Q: What does GGA-PBE give for a two-dimensional crystal of tungsten disulphide (WS2) (εxx = +6%, other strain components zero, x ∥ shortest lattice vector)?
A: The mean distance to the closest neighbouring atom is 2.444 angstrom, the separation of the outermost nuclei along the surface normal is 3.402 angstrom, the min. W–1NN distance is 2.421 angstrom and the largest W–ligand distance in the first coordination shell is 2.824 angstrom.

Q: What does r²SCAN give for Ga3Sc2Y3N8 in Cm (in the Y3Sc2In3N8 lattice)?
A: The mean distance to the closest neighbouring atom is 2.116 angstrom and the mean distance d_avg of the 6 nearest atoms from the Ga site is 2.343 angstrom.

Q: What does GGA-PBEsol give for GaBSF4 in F-43m (on the lattice of InBSF4)?
A: The mean distance to the closest neighbouring atom is 1.839 angstrom and the mean distance d_avg of the 16 nearest atoms from the Ga site is 2.964 angstrom.

Task: estimate the GGA-PBE result for AlMn3C in Pm-3m (under uniaxial strain of -2.4% in the [110] direction, other dimensions fixed).
Answer: mean distance to the closest neighbouring atom 2.031 angstrom, min. Al–1NN distance 2.623 angstrom and largest Al–ligand distance in the first coordination shell 2.687 angstrom

Q: What does GGA-PBE give for α-beryllia ((0001)-plane biaxial strain: +3.6%, cell clamped out of plane)?
A: The mean distance to the closest neighbouring atom is 1.675 angstrom, the min. O–1NN distance is 1.675 angstrom and the largest O–ligand distance in the first coordination shell is 1.707 angstrom.

Task: estimate the r²SCAN result for IrRhO4 in Cmmm (+1.12% shear, axes [100] and [001]).
Answer: mean distance to the closest neighbouring atom 1.957 angstrom, min. O–1NN distance 1.939 angstrom and largest O–ligand distance in the first coordination shell 1.999 angstrom

Task: estimate the GGA-PBE result for V2TaNbO8 in Pm ((001)-plane biaxial strain: +1.5%, cell clamped out of plane).
Answer: mean distance to the closest neighbouring atom 1.937 angstrom, min. Ta–1NN distance 1.894 angstrom and largest Ta–ligand distance in the first coordination shell 2.188 angstrom

Task: estimate the GGA-PBEsol result for tungsten diboride (WB2) in P6/mmm (in the MgB2 lattice).
Answer: mean distance to the closest neighbouring atom 2.009 angstrom and mean distance d_avg of the 12 nearest atoms from the W site 2.486 angstrom

Task: estimate the GGA-PBEsol result for a sheet of SnGeSe4.
Answer: mean distance to the closest neighbouring atom 2.591 angstrom, separation of the outermost nuclei along the surface normal 3.123 angstrom, unit-cell edge length a 3.686 angstrom, cell length b 6.398 angstrom and mean distance d_avg of the 3 nearest atoms from the Se site 2.632 angstrom

Q: What does PBE+D3(BJ) give for 4H-SnSe2 in P63mc (-4.5% biaxial strain in the (0001) plane, other dimensions held)?
A: The mean distance to the closest neighbouring atom is 2.681 angstrom, the min. Se–1NN distance is 2.680 angstrom and the largest Se–ligand distance in the first coordination shell is 2.683 angstrom.

Q: What does GGA-PBEsol give for anatase (titania) (under uniaxial strain of +2% in the [110] direction, other dimensions fixed)?
A: The mean distance to the closest neighbouring atom is 1.945 angstrom, the min. O–1NN distance is 1.945 angstrom and the largest O–ligand distance in the first coordination shell is 1.981 angstrom.

Task: estimate the GGA-PBE result for calcium titanium oxide (CaTiO3) in Pm-3m (in the SrTiO3 lattice).
Answer: mean distance to the closest neighbouring atom 2.134 angstrom and mean distance d_avg of the 12 nearest atoms from the Ca site 2.787 angstrom

Task: estimate the GGA-PBEsol result for CuHgO in Cmme (in the InCuO lattice).
Answer: mean distance to the closest neighbouring atom 1.988 angstrom and mean distance d_avg of the 2 nearest atoms from the Hg site 2.345 angstrom

Task: estimate the GGA-PBE result for In6AgNi5 in Pmmm (+3% shear, axes [100] and [010]).
Answer: mean distance to the closest neighbouring atom 2.640 angstrom, min. Ni–1NN distance 2.601 angstrom and largest Ni–ligand distance in the first coordination shell 2.826 angstrom

Task: estimate the GGA-PBE result for zinc silicon nitride (ZnSiN2) in P21/c ((001)-plane biaxial strain: -1.5%, cell clamped out of plane).
Answer: mean distance to the closest neighbouring atom 1.805 angstrom, min. Zn–1NN distance 1.963 angstrom and largest Zn–ligand distance in the first coordination shell 2.089 angstrom

Q: What does GGA-PBEsol give for Ga2Zr3 in P4/mbm ((001)-plane biaxial strain: +1.5%, cell clamped out of plane)?
A: The mean distance to the closest neighbouring atom is 2.721 angstrom, the min. Zr–1NN distance is 2.780 angstrom and the largest Zr–ligand distance in the first coordination shell is 3.278 angstrom.

Task: estimate the r²SCAN+D3(BJ) result for GeSnS3Se in P3m1 (-4.5% biaxial strain in the (0001) plane, other dimensions held).
Answer: mean distance to the closest neighbouring atom 2.471 angstrom, min. Ge–1NN distance 2.401 angstrom and largest Ge–ligand distance in the first coordination shell 2.404 angstrom

Q: What does LDA give for a two-dimensional crystal of tin(IV) sulfide (SnS2)?
A: The mean distance to the closest neighbouring atom is 2.592 angstrom, the separation of the outermost nuclei along the surface normal is 3.194 angstrom, the unit-cell edge length a is 3.537 angstrom and the mean distance d_avg of the 6 nearest atoms from the Sn site is 2.592 angstrom.

Q: What does r²SCAN give for W2Hf in Fd-3m (in the HfV2 lattice)?
A: The mean distance to the closest neighbouring atom is 2.726 angstrom and the mean distance d_avg of the 6 nearest atoms from the W site is 2.577 angstrom.

Q: What does GGA-PBE give for Ga3InP3Sb in Pmm2 (under uniaxial strain of +2.4% in the [100] direction, other dimensions fixed)?
A: The mean distance to the closest neighbouring atom is 2.463 angstrom, the min. P–1NN distance is 2.400 angstrom and the largest P–ligand distance in the first coordination shell is 2.594 angstrom.

Q: What does GGA-PBEsol give for lead(II) metasilicate (PbSiO3) in Pm-3m (+6.75% shear, axes [001] and [110])?
A: The mean distance to the closest neighbouring atom is 1.998 angstrom, the min. O–1NN distance is 1.856 angstrom and the largest O–ligand distance in the first coordination shell is 1.857 angstrom.

Q: What does GGA-PBE give for Hg2Zn2S2TeSe in Pm ((001)-plane biaxial strain: -1.5%, cell clamped out of plane)?
A: The mean distance to the closest neighbouring atom is 2.447 angstrom, the min. S–1NN distance is 2.325 angstrom and the largest S–ligand distance in the first coordination shell is 2.593 angstrom.

Task: estimate the GGA-PBEsol result for a two-dimensional crystal of Nb2SeTe3.
Answer: mean distance to the closest neighbouring atom 2.671 angstrom, separation of the outermost nuclei along the surface normal 3.769 angstrom, unit-cell edge length a 3.548 angstrom, cell length b 6.222 angstrom and mean distance d_avg of the 6 nearest atoms from the Nb site 2.737 angstrom

Q: What does GGA-PBEsol give for CdLaLiAs2 in Pmmm (in the LiLaCdP2 lattice)?
A: The mean distance to the closest neighbouring atom is 2.671 angstrom and the average distance from the As site to its first coordination shell is 2.485 angstrom.